GGA-PBEsol run on WRu₂Zn (Fm-3m), at 2.5 GPa finished: density of states within about 0.2 eV of the Fermi energy = 0.154 states/eV per atom, mean magnitude of the group velocity on the Fermi surface = 5.267 10⁵ m/s
r2SCAN+D3(BJ) run on ordered NbSi₀.₇₅Ge₀.₂₅S (I-42m), on the lattice of Nb4Si3GeSe4 finished: theoretical band gap = 0.00 eV